Computed values

At the r2SCAN ΔSCF on HSE06+D3(BJ) geometries level, a Si atom (bonded to 3 O at 1.65 to 1.66 Å and 1 Si at 2.42 Å; 1.4 Å from the defect's centre; 3.3 Å into the amorphous SiO2 from the interface) at an O vacancy (charge 0; 2.7 Å into the amorphous SiO2 from the interface) in a stack of a-SiO2/ML-MoS2 (remark: atoms' shifts narrowly missed their lab check; one small model of the interface; the frozen core made Si's shifts 12% too large in test molecules) shows a Si 2p chemical shift relative to the same atom in the absence of the defect of -0.73 eV. According to r2SCAN ΔSCF on r2SCAN+rVV10 geometries, a Cl atom (in Cl2MoO; bonded to Mo, and to Cu of the surface; one of 2 alike) of the adsorbed product of the step MoO2Cl2 → MoOCl2* + O* on adsorbate-free Cu (111) facet (surface coverage 1.14 nm⁻²) (remark: its lab check passed, but had no case like this; not fully relaxed in its magnetic state; the product may have lower forms) has a Cl 2p3/2 BE (vs. EF, one-point calibration to experiment) of 198.77 eV. At the hybrid DFT (HSE06) level, a substitutional Au dopant adjacent to a substitutional Ge dopant (AuSi–GeSi) in diamond cubic elemental silicon (space group Fd-3m) (charge +1, spin 1, about Cs symmetry, nucleus: Si with 3 Si at 2.34 to 2.36 Å and 1 Au at 2.43 Å, 2.43 Å from the atom with the most spin) (remark: the ground state is unsure; the isotropic part lacks core polarization) shows an isotropic hyperfine constant a(²⁹Si) of -43.7 MHz and an anisotropic ²⁹Si hyperfine constant b (A∥ = a + 2b) of -16.7 MHz. According to RPBE ΔSCF on r2SCAN+rVV10 geometries, a Cl atom (in Cl3Si; bonded to Si, and to Rh of the surface; one of 2 alike) of the adsorbed product of the step SiCl4 → SiCl3* + Cl* on adsorbate-free Rh (111) facet (surface coverage 1.01 nm⁻²) (remark: not checked against measurements; the product may have lower forms) has a Cl 2p3/2 BE shift (after adding the work function of the surface without adsorbates, reference: Cl attached to Si in SiCl4 vapor) of -2.57 eV. At the hybrid DFT (HSE06) level, N at the O position adjacent to N at the O position (NO–NO) in alpha-quartz germanium(IV) oxide (charge -1, spin 1/2, about C1 symmetry, nucleus: N with 2 Ge at 1.75 Å, part of the defect, 2.83 Å from the atom with the most spin) (remark: this charge is never the stable one) shows a nitrogen-14 hyperfine interaction tensor eigenvalue closest to zero of 39.4 MHz, a ¹⁴N principal hyperfine coupling constant (middle by magnitude) of 39.7 MHz, a ¹⁴N hyperfine A-tensor eigenvalue with the largest absolute value of 53.0 MHz and a core spin-polarisation contribution to the ¹⁴N Fermi contact term of -3.76 MHz. According to r2SCAN+rVV10//rev-vdW-DF2, the reaction MoH2Cp2* → MoHCp2* + H* on Mo(110) precovered with 11.4 O per nm² (lateral cell area: 1.75 nm²) (remark: the same calculation in rev-vdW-DF2 missed its lab check on clean surfaces' barriers; the layer has a lower arrangement that the search missed; the barrier may be far too high, as the path may not begin at the reactant's lowest pose; the layer rearranges into a higher form than its reference, and a lower one may exist; only an estimate, as no saddle converged) has a saddle-point energy with respect to the gaseous reactant of -1.90 eV and a transition-state destabilisation relative to the clean surface, both energies referenced to the gas (positive = less stable) of 2.98 eV. According to DFT (PBEsol), polar orthorhombic (Pca21) HfO2 with La on 6.25% of the cation sites and Nb on 6.25% of the cation sites (clamped to the polar phase's (001) plane at +2% biaxial strain, in its own lowest orientation, one quasi-random Hf28La2Nb2O64 cell) (remark: not checked against measurements) has an energy referenced to the polar Pca21 film of -10.5 meV per formula unit. According to HSE06 + transition-state theory with r2SCAN prefactors, interstitial H in amorphous Ga-Zn oxide (Ga:Zn = 1:2) (156-atom sample no. 6) (remark: a learned potential made the glass; the activation energy is too high, to judge by measurements) has a log₁₀(D / cm² s⁻¹) in charge state +1 at 100 °C of -15.2, a log₁₀(D / cm² s⁻¹) in charge state +1 at 200 °C of -12.3, a log₁₀(D / cm² s⁻¹) in charge state +1 at 300 °C of -10.4 and a log₁₀(D / cm² s⁻¹) in charge state +1 at 400 °C of -9.1. At the HSE06 on r2SCAN geometries level, an O atom (bonded to 3 In and 1 Zn; 3.63 Å from the defect) at an O vacancy (charge 0; the missing O was bonded to 3 In and 1 Zn; nearest metals In at 1.7 Å, In at 2.2 Å, Zn at 2.3 Å, In at 2.7 Å and Zn at 3.4 Å) in amorphous indium zinc oxide with an atomic In:Zn ratio of 2:1 (remark: such values missed their lab check; a learned potential made the glass; it may ionize in a larger cell) shows a nuclear quadrupole coupling constant C_Q of ¹⁷O of 3.90 MHz. At the r2SCAN on HSE06 geometries level, Ca at the Y position adjacent to Ca at the Y position (CaY–CaY) in bixbyite yttrium sesquioxide (charge -1, spin 1/2, on the Y site with 6 O at a mean 2.28 Å and the Y site with 6 O at a mean 2.28 Å, about C1 symmetry, nucleus: Y with 6 O at 2.25 to 2.29 Å, 2.29 Å from the atom with the most spin) (remark: this charge is never the stable one; the isotropic part lacks core polarization) shows a ⁸⁹Y isotropic hyperfine coupling constant of 7.68 MHz and a ⁸⁹Y dipolar hyperfine coupling constant T (A∥ = A_iso + 2T) of -0.15 MHz. According to rev-vdW-DF2, the band of the N-H stretch of hydrogen-bonded NH2 bonded to Si (one mode per cell) at the reacting site before the step N-HfCl(NH2)2* + NH3 → N-Hf(NH2)3* + HCl (earlier: HfCl4 binds at N-H and loses Cl as HCl, then NH3 replaces the grafted group's Cl with NH2, releasing HCl (twice)) on β-Si3N4(0001) with 6.0 NH2 and 6.0 NH per nm² (1.5 nm² cell) (remark: not checked against measurements) has an absolute IR intensity A per cell (E-field perpendicular to the surface) of 27 km/mol. At the hybrid DFT (HSE06) level, near-interfacial V_O defect with one S atom added, a-Al2O3 on a-InGa3Zn2O8 (in the amorphous Al2O3, 0.7 Å away from interface 1) (remark: one site in one model; a lower state of another sort isn't counted; a lower structure may be missing; the passivant doesn't stay bonded at the defect; includes a wider rearrangement of the stack; an unsure charge correction; not checked against measurements) shows an Eb(S) at EF = EV of a-InGa3Zn2O8 (vs. free S atom, Eb > 0 means bound) of 9.75 eV and a sulfur binding energy (positive when bound, relative to the free atom) for a midgap Fermi level in amorphous InGa3Zn2O8 of 4.03 eV. According to DFT (r2SCAN), an In atom (bonded to 6 O; 3.88 Å from the defect) at an O vacancy (charge 0; the missing O was bonded to 1 In and 2 Ga; nearest metals In at 1.5 Å, Ga at 1.8 Å, Ga at 2.5 Å, Ga at 3.0 Å and Ga at 3.6 Å) in amorphous indium gallium oxide with an atomic In:Ga ratio of 1:1 (remark: such values missed their lab check, which had only other elements; a learned potential made the glass) has a ¹¹⁵In NQCC (C_Q) of 232 MHz and an electric field gradient asymmetry parameter of 0.15. According to r2SCAN+rVV10, tetragonal (P42/nmc) HfO2 with Pr on 18.8% of the cation sites and compensating vacancies on 4.69% of the O sites (stress-free, one quasi-random Hf26Pr6O61 cell) (remark: this method missed its lab check; the tetragonal cell is distorted, and is tetragonal only on average; nearer to cubic than to tetragonal) has a mean strain-clamped static permittivity, electronic plus ionic of 28.3, a smallest principal value of εr^S (static) of 24.9, an intermediate principal low-frequency dielectric constant at constant strain, ionic plus electronic of 26.3 and a largest principal low-frequency dielectric constant, clamped (fixed strain) of 33.8. At the optB88-vdW//rev-vdW-DF2 level, the reaction 3 HfBr4(g) + 9/2 N2H4(g) → Hf3N4(s) + 3/2 N2(g) + 12 HBr(g) + 2 NH3(g) (remark: this method missed its lab check, putting depositions too far uphill) shows a ΔEel for the reaction of 2.10 eV, a free energy change of the reaction at 200 °C, 1 bar of each gas of -4.15 eV, a free energy change of the reaction at 300 °C, 1 bar of each gas of -5.11 eV and a free energy change of the reaction at 400 °C, 1 bar of each gas of -6.07 eV. According to ωB97M-V/SMD//B3LYP-D4, the aqueous oxidation of the Si-H bond of Si(OH)-H on an edge of a ten-atom cage cut from silicon and capped with H, as on a (100) face (a cluster model of silicon) by H2O2 with F⁻ (3 further explicit waters, etchant at 1 mol/L, its parts already together, multistep oxidation) (remark: this method missed its lab check) has a Gibbs free energy of activation ΔG‡ at 25 °C for the greatest climb from the reactants or any previously reached minimum of 93.3 kJ/mol and a log10 of the pseudo-first-order Eyring rate constant per bond in s⁻¹ at 25 °C and 1 mol/L preassociated etchant of -3.6. At the PBEsol on r2SCAN geometries level, a single interstitial Zn atom in a-Ni50Zr50 (largest-void insertion with ionic relaxation, mean of the per-site values) (remark: not checked against measurements; a learned potential made the glass) shows a formation energy in the Zn-rich limit (bulk Zn reference) of 0.02 eV and a solution energy at the transition state of the lowest-barrier hop (bulk Zn reference) of 0.78 eV. According to PBEsol on r2SCAN geometries, Mn in solid solution in molybdenum monocarbide (space group P-6m2) (chemical potentials bounded by the elemental phases or spontaneous vacancy formation, competing compounds not considered) (remark: the same calculation in r2SCAN missed its lab check) has an activation energy for Mo-vacancy-mediated diffusion at equilibrium under Mo-rich conditions, referenced to the most stable site of 9.48 eV, an equilibrium activation energy Q for diffusion via C vacancies in the Mo-rich limit, measured from its lowest-energy site of 6.85 eV, an equilibrium activation energy Q for diffusion via Mo vacancies in the C-rich limit, measured from its lowest-energy site of 9.03 eV and an activation energy for C-vacancy-mediated diffusion at equilibrium under C-rich conditions, referenced to the most stable site of 8.20 eV. At the r2SCAN with a full core hole level, an O atom (neighbours Ga at 1.86 Å (which has 4 O), Ga at 1.89 Å (5 O), Ga at 1.92 Å (4 O)) in amorphous Ga2O3 (defect-free, quenched sample 7, 1 eV broadening, energy scale calibrated to ZnO's measured peak) (remark: such values missed their lab check; a learned potential made the glass) shows an O K-edge XANES onset energy at σ = 0.25 Mb of 532.98 eV, an O K-edge XAS centroid (528–548 eV) of 538.62 eV, an O K-edge XAS peak position (1st of 2 peaks) of 534.5 eV and an O K-edge absorption peak energy (2nd of 2 peaks) of 541.0 eV. According to harmonic transition-state theory on optB88-vdW//rev-vdW-DF2, the reaction Ni(tmeda)Cl2* + H* → Ni(tmeda)Cl* + HCl* on Al-terminated Ni2Al3(10-11) (tmeda: tetramethylethylenediamine) (remark: the same calculation in rev-vdW-DF2 missed its lab check on barriers; the path may rise further; only an estimate, as no saddle converged) has a log10 of the forward reaction rate per site in s⁻¹ at unit coverages and 200 °C of -18.0, a log10 of the forward reaction rate per site in s⁻¹ at unit coverages and 300 °C of -12.3, a log10 of the forward reaction rate per site in s⁻¹ at unit coverages and 400 °C of -8.2 and a log10 of the reverse rate constant in s⁻¹ at 300 °C, per site at unit coverages of 1.6. According to LAK on r2SCAN geometries, a Zn atom (bonded to 4 O; 3.24 Å from the defect) at an O vacancy (charge +2; the missing O was bonded to 2 In and 2 Zn; nearest metals Zn at 2.2 Å, In at 2.5 Å, In at 2.6 Å, Zn at 2.7 Å and Zn at 3.1 Å) in amorphous indium zinc oxide with an atomic In:Zn ratio of 1:2 (remark: such values missed their lab check; a learned potential made the glass) has a ⁶⁷Zn quadrupole coupling constant (C_Q) of -11.6 MHz. At the RPBE on r2SCAN geometries level, Cd in solid solution in niobium(III) nitride (space group P-6m2) (chemical potentials bounded by the elemental phases or spontaneous vacancy formation, competing compounds not considered) (remark: the same calculation in r2SCAN missed its lab check; a structure wasn't relaxed in its final electronic state; this route is in doubt) shows an equilibrium activation energy Q for diffusion via N vacancies in the Nb-rich limit, measured from its lowest-energy site of 8.59 eV and an activation energy for N-vacancy-mediated diffusion at equilibrium under N-rich conditions, referenced to the most stable site of 14.32 eV. According to hybrid DFT (HSE06), O vacancy with 2 added H atoms near the amorphous ZrO2/amorphous SiO2 interface (in the amorphous ZrO2, 0.3 Å away from interface 1) (remark: one site in one model; the passivant doesn't stay bonded at the defect; the defect moves or rebonds away from this site) has a net spin moment, q = +3 of 1 μB and a largest atomic Hirshfeld spin population, on Zr, charge state +3 of 0.48 μB. According to DFT (r2SCAN), In diffusion along the Cu(111)/Ti-terminated TiN(111) coincidence interface (lattices matched 4:3 by surface cells, in-plane rotation 30°, TiN lattice strained to fit by -2.4% and -2.4%) (remark: this method missed its lab check; an idealized interface; may depend on the cell's width) has an excess energy of interstitial or interstitialcy In over the most favorable In state there of 3.47 eV.